r2SCAN+rVV10 on rescaled r2SCAN geometries predicts that H_{i} migration in titanium monosilicide (TiSi) (space group Pnma, no. 62) (remark: not checked against measurements) has a [010] migration barrier ΔE_mig without zero-point vibrational energy (ZPVE) of 0.65 eV and an energy barrier for [010] diffusion with zero-point vibrational energy from r2SCAN of 0.67 eV.
r²SCAN predicts that F_{i} migration in nickel monosilicide (NiSi) (space group Pnma, no. 62) (the diffusing fluorine pushes a host silicon atom off its site and takes its place along the way) (remark: not checked against measurements) has a [010] migration barrier ΔE_mig without zero-point vibrational energy (ZPVE) of 0.69 eV and an E_m along [010] (with ZPE) of 0.66 eV.